compound	space group	case	method	remark	result
WS2	-	sheet, -1% biaxial strain in its plane	PBE	-	hole effective mass (harmonic mean over directions) 0.422 m₀; strain-induced change in total energy 3.419 meV/atom; mean normal membrane stress (tension positive) -1.893 N/m
TiWO5	Amm2	+4.5% uniaxial deformation along [001], cell otherwise fixed	PBEsol	doubtful	mean density of states in a window of roughly ±0.2 eV centred on EF 0.085 states/eV per atom